r2SCAN meta-GGA gives Pb₄BeMgS₆ (Cm) a mh* (harmonic average over directions) of 0.669 m₀.